First-principles data

formula & space group & case & method & result \\
\hline
O$_4$SiTi & P$\bar{6}$m2, No. 187 & uniaxial strain ∥ [11$\bar{2}$0]: -0.5% & PBE & lowest optical-branch frequency at the BZ center (negative for an imaginary mode) -33.87 1/cm; direction-averaged optical dielectric constant 2.593; direction-averaged n(0) 1.610 \\
BiGeS$_4$Sb & I$\bar{4}$m2, No. 119 & - & MACE-MPA-0 (machine-learned potential) & lowest optical-branch frequency at the BZ center (negative for an imaginary mode) -189.9 1/cm \\
CuMgP & Pnma, No. 62 & - & LDA & lowest optical-branch frequency at the BZ center (negative for an imaginary mode) 84.96 1/cm \\
GeSi7 & Pmm2 & - & PBEsol & lowest optical-branch frequency at the BZ center (negative for an imaginary mode) 102.9 1/cm \\